| formula | space group | case | functional | theoretical band gap [eV] |
|---|---|---|---|---|
| orthorhombic AlGaSe₃ | Pmm2, orthorhombic | 2/2 SL | LDA | 0.7 |
| hexagonal aluminum monotelluride | P6₃/mmc, hexagonal | - | mBEEF | 0.0 |
| monoclinic RbHTe | P2₁/m, monoclinic | - | HSE | 3.3 |
| monoclinic ordered CaCoSn₀.₅Si₀.₅ | P2₁/m, monoclinic | 2/2 SL | v2-sregTM | 0.0 |
| rhombohedral ordered LiLuPdSi₀.₅Ge₀.₅ | R3m, rhombohedral | 1/1 SL | HSE | 0.6 |
| orthorhombic MgHfZrIn | Pmmm, orthorhombic | 2/2 SL | GGA-PBEsol | 0.0 |
| orthorhombic NbSiC₂ | Pmc2₁, orthorhombic | - | HSE | 0.0 |
| orthorhombic ordered SnMo₀.₅W₀.₅O₄ | Imm2, orthorhombic | 1/1 SL | HSE | 0.8 |
| tetragonal Mn₂PtNi₃ | P4/mmm, tetragonal | - | PBEsol+DMFT | 0.0 |
| rhombohedral SbGaSe₂Te | R3m, rhombohedral | - | HSE06+D3 | 0.4 |
| orthorhombic MnNiSi | - | - | GGA-PBEsol | 0.0 |
| orthorhombic lutetium monogermanide | Cmcm, orthorhombic | - | WC | 0.0 |